[r2SCAN+rVV10] Ge(110), with one H on each top Ge atom, after replacing 8.8 H per nm² by Br, 1.36 nm² cell (remark: a rebuilt layer, which a real surface needn't reach; this method missed its lab check on level shifts): vacuum level offset between the modified and unmodified surfaces (modified minus unmodified), referenced to the bulk-like region of the slab = 1.44 eV
[r2SCAN+rVV10] hydroxylated wurtzite ZnO(0001) (5.6 bridging OH/nm²), surface O atom (bonded to Zn, and to Sn of the adsorbate; 0.7 Å above the adsorbate-free surface's top heavy atom) beside the adsorbed product of the step O-SnMe(NMe2)2* + H2O → O-SnMe(NMe2)(OH)* + HNMe2 (earlier: SnMe(NMe2)3 binds at O-H and loses NMe2 as HNMe2), at a coverage of 0.92/nm² (remark: the slab has an unscreened polarization field; the product may have lower forms): O-Zn bond distance = 1.90 Å, length of the O-Sn bond to the adsorbed species = 1.96 Å
[r2SCAN molecular dynamics] F/Si(100)-(2×1) (two F per dimer, one on each atom), one impact of a neutral 5 eV F atom, 0° incidence (along the normal), aimed 0.1 Å from the top Si atom, passing an F 1.5 Å above the top at 0.59 Å and an Si at the top at 0.10 Å, slab temperature 0 K, depths from the uppermost host atom, positive into the slab (remark: the total energy wasn't well conserved; one trajectory, not a mean): kinetic energy of the substrate at t = 1.2 fs = 0.00 eV, kinetic energy of the substrate at t = 9.9 fs = 0.00 eV, kinetic energy of the substrate at t = 18.8 fs = 0.07 eV, kinetic energy of the substrate at t = 32.9 fs = 3.25 eV, kinetic energy of the substrate at t = 48.7 fs = 3.17 eV, kinetic energy of the substrate at t = 66.1 fs = 3.65 eV
[rev-vdW-DF2] bare GaN(10-10) surface, ordered monolayer of the amine C8H19N (R-NH2 → RNH2*, R = octyl), 2-molecule cell, 4.06 molecules/nm² (remark: this kind of calculation missed its lab check; protons moved, so the layer isn't quite the equation's product): film thickness from the topmost atom of the uncoated substrate to the topmost atom of the monolayer, ignoring hydrogen = 8.7 Å